formula & case & theory & remark & result \\
\hline
adsorbate-free W(100) & one impact of a neutral 25 eV He atom, incident along the normal, on a line that passes 1.27 Å from W at the top and 1.01 Å from W 1.5 Å below the top, slab at 0 K, depths below the host's highest atom, negative above it & r2SCAN molecular dynamics & one trajectory, not a mean & distance from the impinging particle to its closest neighbor after 0.4 fs of simulation time 3.51 Å; distance from the impinging particle to its closest neighbor after 2.2 fs of simulation time 2.91 Å; distance from the impinging particle to its closest neighbor after 4.1 fs of simulation time 2.35 Å; distance from the impinging particle to its closest neighbor after 6 fs of simulation time 1.83 Å; distance from the impinging particle to its closest neighbor after 8 fs of simulation time 1.45 Å; distance from the impinging particle to its closest neighbor after 10.1 fs of simulation time 1.39 Å \\
surface reaction CH3CNHCH2_ads → CH3CNHCH_ads + H_ads on single-crystal Ru(0001) & - & RPBE//rev-vdW-DF2 & - & transition-state energy relative to the adsorbed reactant 0.24 eV \\